Calculated properties

| Compound | Symmetry | Functional | net spin moment [Bohr magnetons per atom] |
|---|---|---|---|
| antiperovskite BiCa3N | Pm-3m | r²SCAN | 0.00 |
| LaVAs2 | P4/nmm | r²SCAN | 0.00 |
| trigonal As2O6Pt | P-31m | r²SCAN | 0.00 |
| orthorhombic Co9Cu3O16 | C222 | r2SCAN+U | 0.00 |